At the LAK on r2SCAN geometries level, an O atom (bonded to 2 In and 1 Ga; 3.91 Å from the defect) at interstitial H (charge -1; as H on metal; nearest metals In at 1.8 Å, In at 2.0 Å, Ga at 3.3 Å, Ga at 3.4 Å and Ga at 3.5 Å) in amorphous InGaO_x (In/Ga = 3/1) (remark: such values missed their lab check; a learned potential made the glass; usually not the lowest form at this charge; includes a lasting rearrangement of the glass) shows an oxygen-17 quadrupolar coupling C_Q of 4.79 MHz.
At the LAK on r2SCAN geometries level, an O atom (bonded to 2 Ga and 1 Zn; 4.00 Å from the defect) at an O vacancy (charge 0; the missing O was bonded to 3 Ga; nearest metals Ga at 1.6 Å, Ga at 1.8 Å, Ga at 2.4 Å, Zn at 2.7 Å and Ga at 3.5 Å) in amorphous In-Ga-Zn oxide (In:Ga:Zn = 1:2:1) (remark: such values missed their lab check; a learned potential made the glass) shows an oxygen-17 quadrupolar coupling C_Q of 4.36 MHz.
According to LAK on r2SCAN geometries, an O atom (bonded to 1 In and 3 Zn; 3.19 Å from the defect) at interstitial H (charge -1; as H on metal; nearest metals Ga at 1.7 Å, In at 1.9 Å, Zn at 2.7 Å, In at 3.1 Å and Zn at 3.2 Å) in a-In–Ga–Zn–O with cation ratio In:Ga:Zn = 1:1:2 (remark: such values missed their lab check; a learned potential made the glass; usually not the lowest form at this charge) has an oxygen-17 quadrupolar coupling C_Q of 2.20 MHz.
At the HSE06 on r2SCAN geometries level, an O atom (bonded to 1 In, 2 Ga and 1 Zn; 3.02 Å from the defect) at an O vacancy (charge +2; the missing O was bonded to 1 In and 2 Ga; nearest metals Ga at 2.2 Å, In at 2.6 Å, Ga at 3.0 Å, Zn at 3.4 Å and In at 3.5 Å) in amorphous In-Ga-Zn oxide (In:Ga:Zn = 1:3:2) (remark: such values missed their lab check; a learned potential made the glass; includes a lasting rearrangement of the glass) shows an oxygen-17 quadrupolar coupling C_Q of -2.87 MHz.
According to HSE06 on r2SCAN geometries, an O atom (bonded to 2 In and 1 Zn; to 3 In without the defect; 2.48 Å from the defect) at interstitial H (charge -1; as a hydroxyl; nearest metals Ga at 2.4 Å, In at 2.5 Å, Zn at 2.7 Å, In at 2.9 Å and In at 3.0 Å) in reduced-density amorphous InGaZnO₄ (ρ = 4.75 g cm⁻³) (remark: such values missed their lab check; a learned potential made the glass; metals trap two of the electrons, and in HSE06 such forms are almost never as stable as charge +1) has an oxygen-17 quadrupolar coupling C_Q of 5.11 MHz.
At the DFT (r2SCAN) level, an O atom (bonded to 3 In and 1 Zn at 1.97 to 2.33 Å) in a-In–Ga–Zn–O with cation ratio In:Ga:Zn = 4:1:1 (pristine structure from quench run 1) (remark: such values missed their lab check; a learned potential made the glass) shows an oxygen-17 quadrupolar coupling C_Q of -3.43 MHz and a η_Q of 0.63.
At the LAK on r2SCAN geometries level, an O atom (bonded to 3 In and 1 Zn; 2.88 Å from the defect) at an O vacancy holding one H (charge +1; as H on metal; the missing O was bonded to 1 In, 1 Ga and 2 Zn; nearest metals Zn at 1.8 Å, Zn at 2.1 Å, In at 2.5 Å, Ga at 2.9 Å and Zn at 3.4 Å) in a-In–Ga–Zn–O with cation ratio In:Ga:Zn = 4:2:3 (remark: such values missed their lab check; a learned potential made the glass; the sign means little, as η is near 1) shows an oxygen-17 quadrupolar coupling C_Q of -2.09 MHz.
According to HSE06 on r2SCAN geometries, an O atom (bonded to 4 Ga; 3.08 Å from the defect) at an O vacancy holding two H (charge +2; as one H on metal and a hydroxyl; the missing O was bonded to 3 Ga; nearest metals Ga at 1.8 Å, Ga at 1.9 Å, Ga at 2.2 Å, Ga at 2.8 Å and Ga at 2.9 Å) in am-Ga₂O₃ (remark: such values missed their lab check; a learned potential made the glass) has an oxygen-17 quadrupolar coupling C_Q of -2.11 MHz.
At the HSE06 on r2SCAN geometries level, an O atom (bonded to 1 In and 2 Ga at 1.82 to 2.21 Å) in amorphous InGaO_x (In/Ga = 1/1) (pristine structure from quench run 2) (remark: such values missed their lab check; a learned potential made the glass) shows an oxygen-17 quadrupolar coupling C_Q of 4.64 MHz.
According to LAK on r2SCAN geometries, an O atom (bonded to 2 Ga and 1 Zn at 1.83 to 2.03 Å) in amorphous GaZnO_x (Ga/Zn = 1/1) (pristine structure from quench run 2) (remark: such values missed their lab check; a learned potential made the glass; the sign means little, as η is near 1) has an oxygen-17 quadrupolar coupling C_Q of 4.49 MHz.
According to LAK on r2SCAN geometries, an O atom (bonded to 4 Zn; to 3 Zn without the defect; 3.91 Å from the defect) at an O vacancy holding one H (charge -1; as H on metal; the missing O was bonded to 4 Zn; nearest metals Zn at 1.1 Å, Zn at 1.6 Å, Zn at 2.2 Å, Zn at 3.2 Å and Zn at 3.3 Å) in amorphous In-Ga-Zn oxide (In:Ga:Zn = 1:1:4) (remark: such values missed their lab check; a learned potential made the glass; metals trap two of the electrons, and in HSE06 such forms are almost never as stable as charge +1; includes a lasting rearrangement of the glass) has an oxygen-17 quadrupolar coupling C_Q of 1.25 MHz.
According to HSE06 on r2SCAN geometries, an O atom (bonded to 2 In and 1 Ga; 2.78 Å from the defect) at interstitial H (charge +1; as a hydroxyl; nearest metals Ga at 2.3 Å, Zn at 2.5 Å, In at 2.7 Å, Ga at 2.7 Å and Zn at 2.8 Å) in a-In–Ga–Zn–O with cation ratio In:Ga:Zn = 2:1:1 (remark: such values missed their lab check; a learned potential made the glass) has an oxygen-17 quadrupolar coupling C_Q of 5.64 MHz.
According to DFT (r2SCAN), an O atom (bonded to 1 In and 3 Ga; to 1 In and 2 Ga without the defect; 2.48 Å from the defect) at an O vacancy holding one H (charge -1; as H on metal; the missing O was bonded to 3 Ga; nearest metals Ga at 1.5 Å, Ga at 1.6 Å, Ga at 2.1 Å, Ga at 2.7 Å and Ga at 3.4 Å) in amorphous In-Ga-Zn oxide (In:Ga:Zn = 1:4:1) (remark: such values missed their lab check; a learned potential made the glass; metals trap two of the electrons, and in HSE06 such forms are almost never as stable as charge +1) has an oxygen-17 quadrupolar coupling C_Q of 3.25 MHz and a η_Q of 0.68.
According to LAK on r2SCAN geometries, an O atom (bonded to 1 In and 2 Ga; 2.50 Å from the defect) at interstitial H (charge -1; as H on metal; nearest metals Ga at 1.8 Å, In at 2.0 Å, Ga at 2.8 Å, Ga at 3.0 Å and Ga at 3.2 Å) in a-In–Ga–Zn–O with cation ratio In:Ga:Zn = 2:3:1 (remark: such values missed their lab check; a learned potential made the glass; usually not the lowest form at this charge) has an oxygen-17 quadrupolar coupling C_Q of 5.32 MHz.
At the r2SCAN with semicore states level, an O atom (bonded to 2 Ga and 1 Zn at 1.81 to 2.04 Å) in amorphous GaZnO_x (Ga/Zn = 2/1) (pristine structure from quench run 1) (remark: such values missed their lab check; a learned potential made the glass; the sign means little, as η is near 1) shows an oxygen-17 quadrupolar coupling C_Q of -5.36 MHz.
According to HSE06 on r2SCAN geometries, an O atom (bonded to 4 Zn; 3.99 Å from the defect) at interstitial H (charge -1; as a hydroxyl; nearest metals Zn at 2.4 Å, Zn at 2.6 Å, Zn at 2.7 Å, Zn at 2.7 Å and Zn at 2.9 Å) in amorphous InZnO_x (In/Zn = 1/1) (remark: such values missed their lab check; a learned potential made the glass; it may ionize in a larger cell; metals trap two of the electrons, and in HSE06 such forms are almost never as stable as charge +1; includes a lasting rearrangement of the glass) has an oxygen-17 quadrupolar coupling C_Q of 1.09 MHz.
According to r2SCAN with semicore states, an O atom (bonded to 3 In and 1 Ga at 1.88 to 2.38 Å) in a-In–Ga–Zn–O with cation ratio In:Ga:Zn = 3:1:1 (pristine structure from quench run 1) (remark: such values missed their lab check; a learned potential made the glass) has an oxygen-17 quadrupolar coupling C_Q of -2.19 MHz.
According to LAK on r2SCAN geometries, an O atom (bonded to 3 In and 1 Zn; 2.35 Å from the defect) at interstitial H (charge -1; as a hydroxyl; nearest metals In at 2.6 Å, In at 2.6 Å, In at 2.7 Å, Ga at 2.8 Å and In at 2.8 Å) in a-In–Ga–Zn–O with cation ratio In:Ga:Zn = 2:2:1 (remark: such values missed their lab check; a learned potential made the glass; it may ionize in a larger cell; metals trap two of the electrons, and in HSE06 such forms are almost never as stable as charge +1) has an oxygen-17 quadrupolar coupling C_Q of -2.26 MHz.
According to HSE06 on r2SCAN geometries, an O atom (bonded to 3 In; 3.12 Å from the defect) at an O vacancy holding one H (charge +1; as H on metal; the missing O was bonded to 3 In and 1 Zn; nearest metals Zn at 2.0 Å, In at 2.2 Å, In at 2.5 Å, In at 2.5 Å and In at 3.6 Å) in a-In–Ga–Zn–O with cation ratio In:Ga:Zn = 3:1:2 (remark: such values missed their lab check; a learned potential made the glass) has an oxygen-17 quadrupolar coupling C_Q of 5.80 MHz.
At the LAK on r2SCAN geometries level, an O atom (bonded to 2 In and 2 Zn; 3.28 Å from the defect) at an O vacancy (charge 0; the missing O was bonded to 1 In and 3 Zn; nearest metals Zn at 1.7 Å, Zn at 1.9 Å, In at 2.2 Å, Zn at 2.4 Å and Zn at 3.1 Å) in amorphous InZnO_x (In/Zn = 1/3) (remark: such values missed their lab check; a learned potential made the glass; it may ionize in a larger cell) shows an oxygen-17 quadrupolar coupling C_Q of 2.15 MHz.
At the HSE06 on r2SCAN geometries level, an O atom (bonded to 1 Ga and 2 Zn; 3.91 Å from the defect) at interstitial H (charge +1; as a hydroxyl; nearest metals Ga at 2.4 Å, Zn at 2.6 Å, Zn at 2.7 Å, Zn at 2.8 Å and Ga at 3.2 Å) in a-In–Ga–Zn–O with cation ratio In:Ga:Zn = 1:3:6 (remark: such values missed their lab check; a learned potential made the glass) shows an oxygen-17 quadrupolar coupling C_Q of 5.57 MHz.
At the LAK on r2SCAN geometries level, an O atom (bonded to 1 In and 2 Ga at 1.88 to 2.09 Å) in amorphous InGaO_x (In/Ga = 1/5) (pristine structure from quench run 1) (remark: such values missed their lab check; a learned potential made the glass) shows an oxygen-17 quadrupolar coupling C_Q of 5.71 MHz.